Calculated properties

CuPbRb2Br6 (space group Fm-3m, #225), on the lattice of Cs2PbCuBr6 | r²SCAN | average nearest-neighbor distance 2.894 Å | ⟨dNN⟩ (Rb site, 12-fold coordination) 3.906 Å
NbCr2RuCN (space group Pm), +2% biaxial strain in the (001) plane, other dimensions held | PBE | average nearest-neighbor distance 1.965 Å | shortest center-to-vertex distance in the Cr coordination polyhedron 1.823 Å | longest Cr bond length in the first coordination shell 1.980 Å
NiCoCaP2 (space group I-4m2, #119), +3.6% uniaxial strain along [001], other dimensions held | PBEsol | average nearest-neighbor distance 2.399 Å | shortest center-to-vertex distance in the Ca coordination polyhedron 2.985 Å | longest Ca bond length in the first coordination shell 3.091 Å
Ni3Pt2Ru3 (space group P4mm, #99), on the lattice of Fe3Pt2Ni3 | PBEsol | average nearest-neighbor distance 2.542 Å | ⟨dNN⟩ (Ru site, 12-fold coordination) 2.591 Å
AgZrSi2 (space group P4/nmm, #129), +3.6% shear strain between [110] and [001] | PBEsol | average nearest-neighbor distance 2.655 Å | shortest center-to-vertex distance in the Zr coordination polyhedron 2.730 Å | longest Zr bond length in the first coordination shell 2.828 Å
Hg2Cd2STe3 (space group Pm, #6), +2.4% biaxial strain in the (100) plane, other dimensions held | PBEsol | average nearest-neighbor distance 2.721 Å | shortest center-to-vertex distance in the Hg coordination polyhedron 2.602 Å | longest Hg bond length in the first coordination shell 2.899 Å
GeSi4C4Sn (space group P3m1), +1.6% biaxial strain in the (11-20) plane, other dimensions held | PBE | average nearest-neighbor distance 1.984 Å | shortest center-to-vertex distance in the Ge coordination polyhedron 2.326 Å | longest Ge bond length in the first coordination shell 2.470 Å
YCrO4 (space group I41/a), +2% biaxial strain in the (001) plane, other dimensions held | PBE | average nearest-neighbor distance 1.843 Å | shortest center-to-vertex distance in the Y coordination polyhedron 2.402 Å | longest Y bond length in the first coordination shell 2.439 Å
rock-salt NaF (space group Fm-3m, #225), +1.5% biaxial strain in the (111) plane, other dimensions held | PBEsol | average nearest-neighbor distance 2.337 Å | shortest center-to-vertex distance in the Na coordination polyhedron 2.337 Å | longest Na bond length in the first coordination shell 2.337 Å
TiSSe, 2D sheet | PBE | average nearest-neighbor distance 2.469 Å | z_max − z_min of the atomic positions 2.964 Å | a-axis lattice constant 3.476 Å | ⟨dNN⟩ (Ti site, 6-fold coordination) 2.498 Å
K2PtCl6-type WRb2Cl6, -3% biaxial strain in the (111) plane, other dimensions held | PBEsol | average nearest-neighbor distance 2.579 Å | shortest center-to-vertex distance in the Cl coordination polyhedron 2.353 Å | longest Cl bond length in the first coordination shell 2.353 Å
BiPb2Hf2Sr2 (space group Cc, #9), +3% shear strain between [001] and [010] | PBE | average nearest-neighbor distance 3.056 Å | shortest center-to-vertex distance in the Bi coordination polyhedron 3.006 Å | longest Bi bond length in the first coordination shell 3.419 Å
spinel In2CdO4, on the lattice of ZnIn2O4 | PBE | average nearest-neighbor distance 2.153 Å | ⟨dNN⟩ (Cd site, 4-fold coordination) 2.150 Å
VMo2WS8 (space group P3m1, #156), +3% biaxial strain in the (0001) plane, other dimensions held | PBE+D3(BJ) | average nearest-neighbor distance 2.410 Å | shortest center-to-vertex distance in the W coordination polyhedron 2.426 Å | longest W bond length in the first coordination shell 2.427 Å
Pt2SnHfS8 (space group C2/m, #12), on the lattice of TiSnPt2S8 | PBE | average nearest-neighbor distance 2.439 Å | ⟨dNN⟩ (Hf site, 6-fold coordination) 2.547 Å
GaNiCoTi (space group P4mm, #99), on the lattice of TiCoNiAl | PBE | average nearest-neighbor distance 2.531 Å | ⟨dNN⟩ (Ga site, 14-fold coordination) 2.727 Å